Formula	Space group	Case	Method	Average nearest-neighbour interatomic distance [Å]	z_max − z_min of the slab's atomic positions [Å]	Minimum atomic pair distance r_min [Å]
In2Ga	Fmmm	(010) surface, 9.5 Å film	DFT (PBEsol)	3.022	7.240	3.011